NbMo3 (Immm); OFR2; density of states within about 0.4 eV of the Fermi level 0.523 states/eV per atom
TiPdGe (#157), niobium substituting for titanium (Nb_Ti), 1 in 9; r²SCAN; density of states within about 0.4 eV of the Fermi level 0.557 states/eV per atom
CaMgAg₆ (#25), gold substituting for silver (Au_Ag) (site 3 of 4), 1 in 24; HSE; density of states within about 0.4 eV of the Fermi level 0.258 states/eV per atom
Sr2PdZn3Ga4 (C222), Pb substituting for Ga (site 2 of 3), 1 in 12; r²SCAN; density of states within about 0.4 eV of the Fermi level 0.394 states/eV per atom
ZrTiTa₂Si₈ (#5); GGA-PBEsol; density of states within about 0.4 eV of the Fermi level 0.418 states/eV per atom
Ag₂CuGa₂ (#107); LDA; density of states within about 0.4 eV of the Fermi level 0.308 states/eV per atom
BaSr₃Pd (#107), neutral vacancy on the strontium sublattice (V_Sr) (9-fold site), 25-atom cell; HISS; density of states within about 0.4 eV of the Fermi level 0.704 states/eV per atom
CaCuAs (#109), neutral arsenic-on-copper antisite (As_Cu), 30-atom cell; r²SCAN; density of states within about 0.4 eV of the Fermi level 0.203 states/eV per atom
TaNb₂W₅ (#63); r²SCAN; density of states within about 0.4 eV of the Fermi level 0.517 states/eV per atom
Pt₃Cu₂Al₃ (#99); GGA-PBEsol; density of states within about 0.4 eV of the Fermi level 0.381 states/eV per atom
CaNiCN (#129), oxygen substituting for nitrogen (O_N), 1 in 8; MS1; density of states within about 0.4 eV of the Fermi level 0.283 states/eV per atom
Ga₂SeTe₂ (#8); GGA-PBEsol; density of states within about 0.4 eV of the Fermi level 0.121 states/eV per atom